Simulation summary

optPBE-vdW predicts that ZrAgAl (I4mm) (remark: doubtful: it includes the strain energy of another functional's geometry) has a heat of formation of -0.27 eV atom⁻¹.
HSE gives Al2Ga3P3Sb2 (Imm2, No. 44) a heat of formation of -0.43 eV atom⁻¹.
As measured, SnCdP2 (I-42d) has a formation enthalpy of -89.8 kJ/mol, or -0.233 eV/atom. HSE gives chalcopyrite SnCdP2 a heat of formation of -0.15 eV atom⁻¹.
GGA-PBEsol predicts that CuIn4AlSe8 (P-42m) has a heat of formation of -0.52 eV atom⁻¹.
GGA-PBEsol predicts that RuTi3Zr2N6 (C2/m, No. 12) has a heat of formation of -1.46 eV atom⁻¹.
PET-OMat-S (machine-learned potential) gives ordered PuSb0.25P0.75 (Pm-3m, No. 221) a heat of formation of -1.02 eV atom⁻¹.
PET-MAD-S 1.6 (machine-learned potential) predicts that Pd6Ca2Sb (C2/m, No. 12) has a heat of formation of -0.64 eV atom⁻¹.
DFT-LDA predicts that Co4Fe (I4/m, No. 87) (remark: doubtful: it includes the strain energy of another functional's geometry) has a heat of formation of 0.07 eV atom⁻¹.
HSE gives PbAg2Br4 (C2/m, No. 12) (remark: doubtful: it includes the strain energy of another functional's geometry) a heat of formation of -0.75 eV atom⁻¹.
SevenNet-0 (machine-learned potential) gives SrMg2CrN4 (Pmn21) a heat of formation of -0.78 eV atom⁻¹.
MS1 gives Pb2CdSnTe4 (R3m) (remark: doubtful: it includes the strain energy of another functional's geometry) a heat of formation of -0.31 eV atom⁻¹.
PET-OMAD-S (machine-learned potential) gives InAlSc2N4 (Pm, No. 6) a heat of formation of -1.21 eV atom⁻¹.